Calculated properties

* La3Ru2Ge3 (C2/m), under biaxial strain of +2% in the (010) plane, other dimensions fixed: r2SCAN+D3(BJ) theoretical energy band gap 0.00 eV
* In3Ga4AlAs8 (Pm): hybrid DFT (HSE06) theoretical energy band gap 0.70 eV
* CoPdCu4Zn6 (I4/mmm): hybrid DFT (HSE06) theoretical energy band gap 0.00 eV
* Hf2TaSnS8 (P3m1): sX-LDA theoretical energy band gap 0.00 eV